First-principles data

Calculations on the Ru2CoNi2Al5 (110) surface (space group P4/mmm, no. 123) (thickness t = 4.2 Å) with PBEsol yield a spin polarization near E_F of -1.84 % and a maximum spin magnetic moment on a single atom of 0.040 μB.
With HSE06, we obtain for the Mn5Ga6 (001) surface (space group Immm, no. 71) (thickness t = 5.9 Å) (remark: doubtful) a spin polarization near E_F of -34.04 %.
Calculations on the (010) surface of Co4PdNi3 (space group C2/m) (3.8 Å film) with r2SCAN (remark: doubtful) yield a spin polarization near E_F of -72.80 %.
With PBEsol, we obtain for CeAu4ZnGa (space group I-4m2, no. 119) a spin polarization near E_F of 41.09 %, a maximum spin magnetic moment on a single atom of 0.499 μB, an arithmetic mean of the Voigt and Reuss shear moduli of 31.57 GPa, an isotropic Young's modulus in the Voigt–Reuss–Hill (VRH) scheme of 87.29 GPa, a largest normal-mode wavenumber at the simulation cell's Brillouin-zone center of 203.1 cm^-1 and a Poisson's ratio (Hill) of 0.383.
With r2SCAN, we obtain for the NiCu3 (110) surface (space group P4/mmm, no. 123) (thickness t = 3.5 Å) a spin polarization near E_F of -58.75 % and a maximum spin magnetic moment on a single atom of 0.730 μB.
Calculations on the Sb_Si defect in Co2ZnSi (space group Fm-3m, no. 225) (1 of 8 replaced) with PBEsol yield a spin polarization near E_F of 9.61 % and a maximum spin magnetic moment on a single atom of 0.209 μB.
With HSE06, we obtain for the BaMnP (100) surface (space group P4/nmm, no. 129) (thickness t = 3.8 Å) (remark: doubtful) a spin polarization near E_F of 27.47 %.
Calculations on Ni4Pd3Al (space group Fmmm) with PBEsol yield a spin polarization near E_F of -34.16 % and a maximum spin magnetic moment on a single atom of 0.443 μB.
With r2SCAN, we obtain for Pt substituting for Au (next to 2 Au and 10 Ni) in Ni13Au3 (space group Amm2) (1 in 6) (remark: doubtful: the average over energy may be far from the value at the Fermi level itself, and can even change the other way) a spin polarization near E_F of -73.33 %.
With PBEsol, we obtain for Y6CuBi2 (space group P31m, no. 157) a spin polarization near E_F of -2.25 % and a maximum spin magnetic moment on a single atom of 0.221 μB.
Calculations on the neutral V_F defect (5-fold site) in Fr2CuF5 (space group P4/mmm, no. 123) (periodic cell with 32 atoms) with r2SCAN (remark: doubtful) yield a spin polarization near E_F of -57.45 % and a total magnetic moment per cell of 7 μB.
With r2SCAN, we obtain for the Te_S defect (next to 1 Cu and 3 Ti) in Cu2Ti3CrS8 (space group R-3m, no. 166) (1 of 16 replaced) (remark: not the ground state; doubtful: the cells may be in different spin or electronic states, so their differences needn't come from the stated change) a spin polarization near E_F of 9.99 % and a total magnetic moment per cell of 6.096 μB.
With r2SCAN+rVV10, we obtain for Ti2NbMoSe8 (space group Cm) a spin polarization near E_F of 18.59 %.
With rVV10, we obtain for a substitutional vanadium impurity at the Ti site in ordered Hf0.5Ti0.5Se1.5Te0.5 (space group P2_1/m, no. 11) (1 of 4 replaced) a spin polarization near E_F of 34.57 %, a total magnetic moment per cell of 1.514 μB and a maximum spin magnetic moment on a single atom of 1.474 μB.
With PBEsol, we obtain for the (101) surface of Sc4TiIn5 (space group P4/mmm) (9.3 Å film) a spin polarization near E_F of 12.58 %.
Calculations on an isolated sheet of FeCoTe4 (space group P2/m, no. 10) (1L) with r2SCAN+rVV10 (remark: doubtful) yield a spin polarization near E_F of -21.83 %.